We ran DFT (PBE) on an arsenic-for-sulfur substitution (next to 2 Mo and 1 Re) in ReMoS2Te2 (space group Imm2, No. 44) (25% As) and found that its length of lattice vector a is 7.054 angstrom, its unit-cell parameter b is 7.389 angstrom, its lattice parameter c is 10.35 angstrom, its mean dopant-site bond length (CN = 3) is 2.504 angstrom and its volumetric strain based on volume per atom is 0.396 %. When AlGaB2N4 (space group P3m1, No. 156) is calculated with DFT (PBE), the length of lattice vector a is 2.886 angstrom, the lattice parameter c is 9.505 angstrom, the density ρ is 4.224 g/cm^3, the mean nearest-neighbor separation is 1.655 angstrom and the minimum distance between any two atoms is 1.513 angstrom.